compound; symmetry; theory; remark; net spin moment [Bohr magnetons per atom]
monoclinic Ti₃GeO₈; P2; HSE06; -; 0.00
orthorhombic PtBe₂; Fddd; r2SCAN; -; 0.00
rhombohedral TlScSe₂; R-3m; HSE06; -; 0.00
tetragonal BaSnS; P4/nmm; r²SCAN+rVV10; -; 0.00
trigonal Sn₃AsTe₂; P-3m1; r²SCAN+rVV10; -; 0.00
orthorhombic NaLiBeF₄; Cmcm; r2SCAN; -; 0.00
trigonal BaSrCu₂As₂; P-3m1; r2SCAN; -; 0.00
trigonal YIn₅N₆; P3m1; r2SCAN; -; 0.00
tetragonal Rb₂MgBr₄; I4/mmm; r²SCAN+rVV10; -; 0.00
orthorhombic Sb₂TeSe₂; Pnma; r²SCAN+rVV10; -; 0.00
cubic CuCdAl₃Sb₄; P-43m; r²SCAN+rVV10; -; 0.00
rhombohedral InSnAsSe; R3m; HSE06; -; 0.00
cubic Sc₃TaN₄; Pm-3m; r2SCAN; -; 0.00
monoclinic Cs₃In₂As₃; C2/m; r²SCAN+rVV10; -; 0.00
MgGe2O5; Pmma; HSE06; -; 0.00
NaVO2; R-3m; r2SCAN; -; 0.00
tetragonal Hg₂TeS; I-42d; r2SCAN; -; 0.00
monoclinic Na₃AgCu₄O₈; P2/m; r²SCAN+U; -; 0.00
orthorhombic Cs₂LiTaO₄; Cmc2₁; r²SCANh; -; 0.00
monoclinic ScGa₂RhO₆; Cm; r2SCAN; -; 0.00
Ag2MgGeS4; I-4; r2SCAN; -; 0.00
LuTiTaO6; P21/c; HSE06; -; 0.00
cubic Nb₆PtAl; Pm-3; r2SCAN; the magnetic order is undecided; 0.10
Al7Ge2Si5Se6; P3m1; PBEsol; -; 0.00